Computed values

Within r2SCAN+rVV10, the reaction Si-N + HBr → Si-Br + H-N of one molecule with one Si-N bond in amorphous SiCN:H with a hydrogen content of 39 at.% (simulation cell Si36N22C28H54) (at one 1.77 Å bond picked for a low transition state, with the attacked Si bonded to 1 H, 1 N and 2 C, and the leaving N to 1 H and 2 Si at angles of 114° and 121° to the bond, at the transition state) (remark: the glass is a bond-switching model; the highest of 2 saddles) is found to have a Bader charge on the attacked Si atom of 2.81 e, a Bader charge on the leaving N atom of -1.88 e, a Bader charge on the Br atom of the molecule of -0.36 e and a q_Bader(transferred H) of 0.27 e.